DFT results

## AgAuZn2 in P4/mmm, no. 123
PBEsol results
B0: 126 GPa

## AsAuO6Sr2 in C2/m, no. 12, -0.75% biaxial strain parallel to (010)
HSE06 results
electron effective mass: 2.55 mₑ

## wolframite InO4Ta in P2/c, no. 13, +2% biaxial strain parallel to (010)
mBEEF results
electron effective mass: 1.04 mₑ

## Hf3Ti3Ir2 in R32
HSE06 results
E_f: -0.5 eV/atom

## C2CaCdO6 in R-3, no. 148, in the unit cell of CaMgC2O6
HSE06 results
calculated direct gap Eg,dir: 7.063 eV
hole effective mass (harmonic mean over directions): 1.703 mₑ

## Al2As5BGa2 in R3m, no. 160, -3.6% uniaxial deformation along [0001], cell otherwise fixed
SevenNet-0 (machine-learned potential) results
elastic strain energy: 11.64 meV atom⁻¹
uniaxial stress (tension positive): -4.949 GPa

## Cs2NiIClBr2 in Pm, on the lattice of Cs2PtIClBr2
HSE06 results
Debye characteristic temperature from elastic data: 110.3 K

## CaMgS2 in Pmmn, no. 59
r²SCAN results
volume per atom: 22 A^3/atom

## Co5Ni in Cmmm
PBEsol results
E_f: 0.0 eV/atom

## Fe2Pt5Zn in I4/mmm, no. 139, FM ordering
r2SCAN+rVV10 results
net magnetization: 0.9 Bohr magnetons per atom

## NbNi4 in R-3m, no. 166
PBEsol results
B0: 199 GPa

## CoGaRuZr in P4/nmm, no. 129
PBEsol results
net magnetization: 0.0 Bohr magnetons per atom

## Ga3TiV2 in Cmmm, no. 65
MACE-MPA-0 (machine-learned potential) results
E_f: -0.3 eV/atom

## Ge2Ni2Np in I4/mmm, no. 139
PBEsol+SOC results
remark: not the ground state
mean density of states in a window of roughly ±0.2 eV centred on EF: 1.708 states/eV per atom
maximum local spin moment: 3.071 μB
maximum absolute m_orb over all atomic sites: 3.370 μB

## Mn2NbSc in P4/mmm, no. 123
PBEsol results
volume per atom: 15 A^3/atom

## Hg2Mg2Te5Zn in I-4m2, no. 119, (001) plane strained biaxially by +2%, remaining dimensions unchanged
OFR2 results
calculated VBM–CBM gap: 0.6 eV

## CdGeIn2P4 in I-42m, no. 121
r²SCAN results
volume per atom: 24 A^3/atom

## AgCu7In in Imm2, no. 44
r²SCAN results
volume per atom: 13 A^3/atom

## Na2ScBiSe2S2 in P2/m, +0.5% biaxial strain in the (001) plane
v2-sregTM results
photon energy at which the absorption coefficient reaches 10 μm⁻¹: 2.475 eV
589 nm reflectivity: 30.00 %
refractive index at a wavelength of 589 nm: 3.422
extinction coefficient at 589 nm: 0.012
refractive index at a wavelength of 193 nm: 1.050
extinction coefficient at 193 nm: 1.459

## As4Se2S3 in C2/c, -2.4% uniaxial strain along [100]
r2SCAN+D3(BJ) results
median energy of optical excitations: 3.975 eV
elastic strain energy: 3.096 meV atom⁻¹
uniaxial stress (tension positive): -1.611 GPa

## Xe in P63/mmc, at 1.5 GPa
r2SCAN+D3(BJ) results
calculated VBM–CBM gap: 7.1 eV
lab value: Xe (solid, Fm-3m) at ambient pressure: band gap 9.3 eV (55 K)

## Ba2HfO4 in I4/mmm, no. 139, -0.5% biaxial strain parallel to (110)
PBEsol results
unit-cell edge length a: 4.133 Å
unit-cell parameter c: 13.27 Å
mass density: 7.580 g/cm^3
average nearest-neighbour interatomic distance: 2.222 Å
shortest O–neighbor distance in the first coordination shell: 2.066 Å
longest O bond length in the first coordination shell: 2.087 Å

## C12H12Br4CuN2 in P-1
r2SCAN+rVV10 results
remark: doubtful: a missing or small moment may come from starting with too little spin, or none
mean density of states in a window of roughly ±0.4 eV centred on EF: 0.086 states/eV per atom

## F5KMg2 in Immm, no. 71, in the unit cell of KCd2F5
r²SCAN results
average nearest-neighbour interatomic distance: 2.223 Å
⟨dNN⟩ (Mg site, 7-fold coordination): 2.230 Å